First-principles data

PBEsol gives InRuSn4 (space group I4/mcm) an elastic modulus C33 of 131.7 GPa and an elastic modulus C44 of 11.89 GPa.

PBEsol gives RbClF₂ (space group R3̄m) an elastic modulus C33 of 53.10 GPa, an elastic modulus C44 of 11.24 GPa, a ν (Hill average) of 0.295, an isotropic aggregate V_P of 3.184 km/s, a transverse acoustic velocity v_T in polycrystalline form of 1.718 km/s and a θ_D^el of 214.1 K.

PBEsol gives wurtzite MgS an elastic modulus C33 of 77.29 GPa and an elastic modulus C44 of 17.59 GPa.

LDA predicts that cristobalite-type AlPO₄ (space group I4̄) has an elastic modulus C33 of 59.20 GPa, an elastic modulus C44 of 13.16 GPa, a ν (Hill average) of 0.098, an isotropic aggregate V_P of 4.452 km/s, a transverse acoustic velocity v_T in polycrystalline form of 2.973 km/s and a θ_D^el of 390.9 K. Measurements on AlPO4 (α-quartz type, P3121) find a Poisson's ratio of 0.09 (298 K, Hill average from single-crystal constants, ultrasonic pulse), a longitudinal speed of sound of 5.29 km/s (298 K, Hill average from single-crystal constants, ultrasonic pulse), a transverse speed of sound of 3.55 km/s (298 K, Hill average from single-crystal constants, ultrasonic pulse) and a Debye temperature of 492.5 K (298 K, from elastic constants, ultrasonic pulse).